{"compound": "Re2Co2BeSi", "space_group": "C2/m", "method": "DFT (r2SCAN)", "shear modulus [GPa]": 194.8, "Young's modulus [GPa]": 485}
{"compound": "2H-LiTaS2", "space_group": "P63/mmc, No. 194", "method": "DFT (r2SCAN)", "shear modulus [GPa]": 61.4, "Young's modulus [GPa]": 150}
{"compound": "Cs2ScTa3O10", "space_group": "Cm", "method": "DFT (r2SCAN)", "shear modulus [GPa]": 36, "Young's modulus [GPa]": 93}
{"compound": "TiFeAlC", "space_group": "P4/nmm", "method": "DFT (r2SCAN)", "shear modulus [GPa]": 113, "Young's modulus [GPa]": 276}